Ca6O5F (C2/m, #12) | r2SCAN | elastic stiffness C11 197 GPa | elastic stiffness C12 54.1 GPa | elastic stiffness C13 58.7 GPa | elastic stiffness C22 199 GPa | elastic stiffness C23 59.3 GPa | elastic stiffness C33 194 GPa